Computed values

With r2SCAN, we obtain for P-phase NaNbO3 [Pbcm] a cohesive energy of 5.94 eV atom⁻¹.